Calculated properties

With r2SCAN+rVV10 on rescaled rev-vdW-DF2 geometries, we obtain for interstitial P in the Cu(100) subsurface (1.7 P atoms/nm², lowest-energy site 2.15–4.3 Å below the surface) (remark: the same calculation in rev-vdW-DF2 missed its lab check on pure metals) a P absorption energy E_abs referenced to gas-phase PH3 − 3/2 H2 (negative values are exothermic) of 2.21 eV and an energy referenced to phosphorus adsorbed on the surface of 3.47 eV.

With hybrid DFT (HSE06), we obtain for Si on B's site next to interstitial H in BN [F-43m] (charge +1, spin 1/2, about C3v symmetry, nucleus: N with 4 B at 1.56 to 1.60 Å and 1 H at 1.79 Å, 1.79 Å from the atom with the most spin, mean of 3 alike) (remark: this charge is never the stable one) a site-projected net spin of p character (PAW sphere) of 0.037 electrons.

With DFT (r2SCAN), we obtain for iridium diffusing by the vacancy mechanism in niobium nitride [P-6m2] (on the Nb sublattice, in a pair with one Nb vacancy) (remark: not checked against measurements; activation energies built on it missed their lab check) a migration energy in the (001) plane of 3.32 eV, an upper bound on the 3D migration barrier of 4.21 eV and an energy of the highest solute–vacancy exchange transition state above the lowest-energy solute–vacancy pair of 3.32 eV.

With r2SCAN+rVV10 on rescaled r2SCAN geometries, we obtain for fluorine at an interstitial site in diniobium nitride [P-31m] (F2 partial pressure of 1 bar, provided no compound precipitates) (remark: not checked against measurements; beyond the dilute limit, so only a formal value) a log₁₀ solubility of F (F/host atomic ratio) at 100 °C of 7.5, a log₁₀ solubility of F (F/host atomic ratio) at 400 °C of 2.0 and a log₁₀ solubility of F (F/host atomic ratio) at 800 °C of -0.4.

Calculations on the molecular O2 interstitial defect in a-Ga2O3 (sites beside voids, averaged) with HSE06 + transition-state theory with r2SCAN prefactors (remark: a learned potential made the glass; not checked against measurements; only 4 of 8 sites gave a value; it may sooner change its charge at most sites; a lower hop is often missed; one hop doesn't show how mobile it is) yield a log10 of the lowest-barrier hop rate per second for O2 migration, charge 0, at 100 °C of -26.0, a log10 of the lowest-barrier hop rate per second for O2 migration, charge 0, at 250 °C of -15.1 and a log10 of the lowest-barrier hop rate per second for O2 migration, charge 0, at 400 °C of -9.1.

Calculations on a pair made of magnesium on the zinc site and nitrogen on the oxygen site in IGZO [P2/m] (cations ordered, O site, first shell of 2 Ga + 2 Zn with mean distance 2.03 Å, m_tot = 1 μB at q = +2 and 0 μB at q = +1, metastable (not lowest-energy) state at q = +2) with DFT (r2SCAN) (remark: one charge is never the lowest (negative U); the pair isn't bound at some charges; such values missed their lab check) yield a ħω_eff, charge state q = +2, along the +2/+1 configuration coordinate of 35 meV, a relaxation energy in charge state +1, from the equilibrium geometry of charge state +2 of 1.40 eV, a mean number of phonons emitted (Huang–Rhys factor) on relaxing in charge state +1 from the charge +2 geometry of 35 and a ħω_eff, charge state q = +1, along the +2/+1 configuration coordinate of 37 meV.

With DFT (r2SCAN), we obtain for rhodium silicide(110) [P213] (B20 structure, 16.6 Å slab, relaxed in the 1×1 cell, cut between atomic planes 0.44 Å apart, with Si outermost on both sides, for the Rh atom 1.23 Å below the outermost atom) an outward relaxation relative to the bulk-terminated position of -0.10 angstrom, an in-plane shift Δr_∥ from the bulk lattice site of 0.14 angstrom, a net Bader charge of -0.80 e and a nearest Rh–Si separation of 2.369 angstrom.

Calculations on bilayer MoSSe along the AbA BcB → AbA CaC sliding path (bottom layer S-Mo-Se, top layer Se-Mo-S, read upward) (1 GPa out-of-plane compression, bottom-to-top site notation, anions capitalized) with DFT (LDA) (remark: the same calculation in r2SCAN+rVV10 missed its lab check) yield a domain wall (DW) width (shear type, Frenkel-Kontorova estimate) of 3.13 nm.

Calculations on an O vacancy near the interface of amorphous Al2O3 on monolayer MoS2 (2.8 Å into the amorphous Al2O3 from interface 2, at a site bonded to 3 Al, Fermi level at the VBM of monolayer MoS2, against O2 molecules) with r2SCAN+rVV10 (remark: one site in one model; a nearby site is lower; a lower state of another sort isn't counted; a lower structure may be missing; not checked against measurements) yield a defect formation energy E_f for q = +2 of 2.44 eV.

Calculations on ferroelectric orthorhombic (Pca2_1) Hf0.5Zr0.5O2(111) sandwiched between short-circuited Ir(111) electrodes (6 cation planes thick, ordered alloy, fcc Ir strained to fit the film, abrupt single-domain model, polarization counted from cubic fluorite, polarized from bottom to top, with one O vacancy in the outermost layer at the bottom interface, one per 45 Å², neutral cell) with r2SCAN+rVV10 (remark: not checked against measurements) yield a distance from the vacancy to the nearest Zr atom after relaxation of 2.08 angstrom, a distance from the vacancy to the nearest O atom after relaxation of 2.15 angstrom, a distance from the vacancy to the nearest Ir atom after relaxation of 1.71 angstrom and a distance from the vacancy to the nearest Hf atom after relaxation of 2.05 angstrom.

Calculations on a pair made of fluorine on the oxygen site and silicon on the lanthanum site in A-type lanthana (charge +1, spin 1/2, on the O site with 6 La at a mean 2.73 Å, about C1 symmetry, nucleus: Si with 4 O at 1.65 to 1.68 Å, part of the defect, 3.97 Å from the atom with the most spin) with hybrid DFT (HSE06) (remark: this charge is never the stable one; the cell is far too small for this state) yield an integrated spin magnetization in the atom's Voronoi volume of 0.004 electrons, a s-orbital spin population in the atom's PAW sphere of 0.002 electrons, a site-projected net spin of p character (PAW sphere) of 0.001 electrons and an atomic d spin population ρ_d (PAW sphere) of 0.001 electrons.

Calculations on the reaction Si-H* + SiH3(NiPr2) → Si-SiH3* + HNiPr2 (ligand exchange on a hydrogen-ended surface) on 4H-SiC(0001), with one H on each top Si atom (calculated in a cell of 0.98 square nanometers) with r2SCAN+rVV10 (remark: on the hexagonally stacked one of this polytype's two terraces) yield a length of the new Si-Si bond in the product of 2.39 Å.